Calculated properties

PET-OMAD-S (machine-learned potential) predicts that ordered Ga0.5Al0.5As0.5P0.5 (space group Cm) has an E_mix (ref. GaAlAs2 and GaAlP2, both Cm) of 0.405 meV atom⁻¹. revPBE+D3(BJ) gives Ga3Al3As4P2 (space group P1) (remark: doubtful: it includes the strain energy of another functional's geometry) an E_mix (ref. GaAlAs2 and GaAlP2, both Cm) of 0.313 meV atom⁻¹.